First-principles data

Crystal & Symmetry & Method & Volume [Å³/atom] \\
\hline
LiRaCl3 & P4/mbm & HSE06 & 24.6 \\